{"formula": "hexagonal KCuAs", "sg": "#194", "xc": "GGA-PBEsol", "remark": "doubtful", "density of states within about 0.2 eV of the Fermi energy [states/eV per atom]": 0.688}
{"formula": "tetragonal Cu2FeSnS4", "sg": "#121", "case": "[110] axis strained uniaxially by +4.5%", "xc": "WC", "density of states within about 0.2 eV of the Fermi energy [states/eV per atom]": 0.376, "spin polarization near the Fermi level [%]": -57.77, "maximum local spin moment [μ_B]": 3.100}
{"formula": "orthorhombic Nb3V2N5", "sg": "#38", "case": "(100) biaxial strain, ε = +1%", "xc": "GGA-PBE", "density of states within about 0.2 eV of the Fermi energy [states/eV per atom]": 0.155}
{"formula": "trigonal WZrSeTe3", "sg": "#156", "case": "[1-100] axis strained uniaxially by -2.25%", "xc": "RPBE", "density of states within about 0.2 eV of the Fermi energy [states/eV per atom]": 0.339}
{"formula": "WReS2Se2", "sg": "P-6m2", "xc": "r2SCAN+D3(BJ)", "density of states within about 0.2 eV of the Fermi energy [states/eV per atom]": 0.450}
{"formula": "orthorhombic NbMoRuCo", "sg": "#47", "case": "(100) biaxial strain, ε = -1%", "xc": "GGA-PBE", "density of states within about 0.2 eV of the Fermi energy [states/eV per atom]": 1.089, "mean magnitude of the group velocity on the Fermi surface [10⁵ m/s]": 4.499}
{"formula": "tetragonal SrAl2PbO6", "sg": "#123", "xc": "SCAN", "density of states within about 0.2 eV of the Fermi energy [states/eV per atom]": 0.555}
{"formula": "tetragonal HfTiVN3", "sg": "#107", "case": "+2.4% equibiaxial strain in (001), other strain components zero", "xc": "GGA-PBEsol", "density of states within about 0.2 eV of the Fermi energy [states/eV per atom]": 0.585, "E_strain [meV atom⁻¹]": 25.28, "average in-plane normal stress (+ tensile, − compressive) [GPa]": 15.95}
{"formula": "Cr2HfZrN4", "sg": "Cmmm", "case": "-4.5% biaxial strain in the (001) plane", "xc": "WC", "density of states within about 0.2 eV of the Fermi energy [states/eV per atom]": 0.338, "spin polarization near the Fermi level [%]": 5.54, "maximum local spin moment [μ_B]": 2.439}
{"formula": "tetragonal SrBaRhO4", "sg": "#107", "case": "(001) biaxial strain, ε = +2.4%", "xc": "GGA-PBE", "remark": "doubtful", "density of states within about 0.2 eV of the Fermi energy [states/eV per atom]": 0.632, "spin polarization near the Fermi level [%]": -45.57, "maximum local spin moment [μ_B]": 0.564}
{"formula": "rhombohedral RuNiGe4", "sg": "#166", "case": "(11-20) biaxial strain, ε = +2%", "xc": "r²SCAN", "density of states within about 0.2 eV of the Fermi energy [states/eV per atom]": 0.446}
{"formula": "MgCu2-type ThRu2", "case": "(001) biaxial strain, ε = +2%", "xc": "AM05", "remark": "doubtful: the average over energy may be far from the value at the Fermi level itself, and can even change the other way", "density of states within about 0.2 eV of the Fermi energy [states/eV per atom]": 1.213}
{"formula": "orthorhombic Ca2GaPb", "sg": "#38", "case": "in the Ca2GaSn lattice", "xc": "GGA-PBEsol", "remark": "doubtful", "density of states within about 0.2 eV of the Fermi energy [states/eV per atom]": 0.335}
{"formula": "rhombohedral Ta4CN3", "sg": "#166", "case": "under an applied pressure of 5 GPa", "xc": "GGA-PBE", "density of states within about 0.2 eV of the Fermi energy [states/eV per atom]": 0.353}
{"formula": "trigonal Ta2WCrP4", "sg": "#156", "xc": "GGA-PBE", "density of states within about 0.2 eV of the Fermi energy [states/eV per atom]": 0.513}
{"formula": "orthorhombic HfNbTi2Si4", "sg": "#47", "xc": "GGA-PBE", "density of states within about 0.2 eV of the Fermi energy [states/eV per atom]": 0.584}
{"formula": "MgCdSn2Se4", "sg": "Cmmm", "case": "-1.6% uniaxial strain along [001]", "xc": "GGA-PBE", "density of states within about 0.2 eV of the Fermi energy [states/eV per atom]": 0.152, "E_strain [meV atom⁻¹]": 1.234, "uniaxial normal stress (compression negative) [GPa]": -0.954}
{"formula": "trigonal EuSnN2", "sg": "#156", "xc": "r2SCAN+rVV10", "remark": "doubtful", "density of states within about 0.2 eV of the Fermi energy [states/eV per atom]": 0.658, "spin polarization near the Fermi level [%]": 83.90}
{"formula": "TaRu", "sg": "P4/mmm", "case": "+2% biaxial strain in the (110) plane, other dimensions held", "xc": "GGA-PBE", "density of states within about 0.2 eV of the Fermi energy [states/eV per atom]": 1.022, "mean magnitude of the group velocity on the Fermi surface [10⁵ m/s]": 4.808, "E_strain [meV atom⁻¹]": 21.91, "average in-plane normal stress (+ tensile, − compressive) [GPa]": 10.14}
{"formula": "rhombohedral SnGeC8", "sg": "#160", "xc": "r²SCAN", "density of states within about 0.2 eV of the Fermi energy [states/eV per atom]": 0.119}
{"formula": "hexagonal TaC", "sg": "#194", "xc": "GGA-PBE", "density of states within about 0.2 eV of the Fermi energy [states/eV per atom]": 0.420, "mean magnitude of the group velocity on the Fermi surface [10⁵ m/s]": 4.692}
{"formula": "trigonal HfMoSi2C4", "sg": "#156", "case": "(0001) biaxial strain, ε = -2%", "xc": "GGA-PBE", "remark": "doubtful", "density of states within about 0.2 eV of the Fermi energy [states/eV per atom]": 0.263}
{"formula": "monoclinic Ag3Au3Bi2", "sg": "#6", "case": "under an applied pressure of 1.5 GPa", "xc": "GGA-PBEsol", "density of states within about 0.2 eV of the Fermi energy [states/eV per atom]": 0.376}
{"formula": "hexagonal NbWS4", "sg": "#187", "case": "(0001) biaxial strain, ε = -0.8%", "xc": "GFN1-xTB (tight binding)", "density of states within about 0.2 eV of the Fermi energy [states/eV per atom]": 0.720, "E_strain [meV atom⁻¹]": 1.090, "average in-plane normal stress (+ tensile, − compressive) [GPa]": -1.552}